Calculated properties

- GePb2 in P3m1: r²SCAN+SOC density of states within about 0.4 eV of the Fermi energy 0.226 states/eV per atom
- Sc₃Ir₃Rh₃AlGa₂ in Imm2, #44: PBEsol density of states within about 0.4 eV of the Fermi energy 0.237 states/eV per atom, Hill-averaged shear modulus G_H 96.19 GPa, Hill Young's modulus E_H 248.3 GPa, maximum phonon frequency at Γ (simulation cell) 340.8 cm^-1, ΔE_mix vs. F4̄3m ScIrRhGa and F4̄3m ScIrRhAl -0.992 meV atom⁻¹, Poisson's ratio ν_H in the Hill approximation 0.291
- zirconium scandium gallium nitride (Zr₆ScGa₂N₃) in C2/m, #12: PBEsol density of states within about 0.4 eV of the Fermi energy 0.747 states/eV per atom, Hill-averaged shear modulus G_H 55.91 GPa, Hill Young's modulus E_H 146.7 GPa, Poisson's ratio ν_H in the Hill approximation 0.312, longitudinal wave velocity of the polycrystalline aggregate 5.572 km s⁻¹, transverse elastic wave velocity in the polycrystal 2.913 km s⁻¹
- Ti3C2Si in P63/mmc: PBEsol density of states within about 0.4 eV of the Fermi energy 0.301 states/eV per atom
- ordered Hf₀.₅Ti₀.₅Te₃ in Pm, #6: r²SCAN+D3(BJ)-ATM density of states within about 0.4 eV of the Fermi energy 0.281 states/eV per atom, ΔE_mix vs. P21/m HfTe₃ and P21/m TiTe₃ 3.327 meV atom⁻¹
- intermetallic Sc₂MoAlGa₂ in C2/m, #12: optB86b-vdW density of states within about 0.4 eV of the Fermi energy 0.716 states/eV per atom
- alpha-Sn in Fd3̄m, #227: HSE06 density of states within about 0.4 eV of the Fermi energy 0.035 states/eV per atom
- hafnium niobium selenide (Hf₂NbSe₆) in R3̄, #148: r²SCAN density of states within about 0.4 eV of the Fermi energy 0.458 states/eV per atom
- intermetallic Ca₃Ag₂Zn in P2/m, #10: HSE06 density of states within about 0.4 eV of the Fermi energy 0.620 states/eV per atom
- intermetallic SrCu₂Ag₃ in R3m, #160: PBEsol density of states within about 0.4 eV of the Fermi energy 0.429 states/eV per atom, maximum phonon frequency at Γ (simulation cell) 244.6 cm^-1
- zirconium molybdenum nitride (ZrMoN₂) in P312, #149: PBEsol density of states within about 0.4 eV of the Fermi energy 0.317 states/eV per atom, Hill-averaged shear modulus G_H 168.0 GPa, Hill Young's modulus E_H 426.0 GPa, c11 445.2 GPa, c12 234.6 GPa, c13 177.0 GPa
- tantalum niobium carbide (TaNb₂C₃) in P6̄m2, #187, on the lattice of TaMo2C3: r²SCAN density of states within about 0.4 eV of the Fermi energy 0.659 states/eV per atom
- C16 Zr₂Fe: vdW-DF3-opt2 density of states within about 0.4 eV of the Fermi energy 1.101 states/eV per atom
- La₃SbBiAs in C2/c, #15: GAM density of states within about 0.4 eV of the Fermi energy 0.375 states/eV per atom
- intermetallic AgCuIn₄ in P4/mmm, #123: PBEsol density of states within about 0.4 eV of the Fermi energy 0.352 states/eV per atom
- NbWRu6Si4 in I4/mmm, -1% uniaxial strain along [001]: r²SCAN density of states within about 0.4 eV of the Fermi energy 0.447 states/eV per atom, energy relative to the unstrained structure 1.180 meV atom⁻¹, uniaxial stress (tension positive) -3.301 GPa
- AlB₅P₅As in Pm, #6, -1% uniaxial strain along [010]: LDA density of states within about 0.4 eV of the Fermi energy 0.079 states/eV per atom
- Sc4P3S in Pm-3m: LDA density of states within about 0.4 eV of the Fermi energy 0.224 states/eV per atom, ΔE_mix vs. Fm3̄m ScS and Fm3̄m ScP -50.63 meV atom⁻¹
- Y2ZrN3 in C2/m: r²SCAN density of states within about 0.4 eV of the Fermi energy 0.191 states/eV per atom, maximum phonon frequency at Γ (simulation cell) 569.8 cm^-1
- titanium zinc nitride (Ti₂ZnN) in C2/m, #12: PBEsol density of states within about 0.4 eV of the Fermi energy 0.594 states/eV per atom
- NbV2 in Fd-3m: vdW-DF3-opt2 density of states within about 0.4 eV of the Fermi energy 1.269 states/eV per atom
- Ti₂WMoS₂Se₆ in Pmm2, #25: r²SCAN density of states within about 0.4 eV of the Fermi energy 0.484 states/eV per atom
- intermetallic SrZn₄Pd in P6̄m2, #187: PBEsol density of states within about 0.4 eV of the Fermi energy 0.487 states/eV per atom, Hill-averaged shear modulus G_H 28.95 GPa, Hill Young's modulus E_H 77.15 GPa, maximum phonon frequency at Γ (simulation cell) 210.5 cm^-1, ΔE_mix vs. P6/mmm SrZn₅ and P6/mmm SrPd₅ -118.1 meV atom⁻¹, Poisson's ratio ν_H in the Hill approximation 0.332
- TaW3Si8 in Pmmm: MS-PBEl density of states within about 0.4 eV of the Fermi energy 0.206 states/eV per atom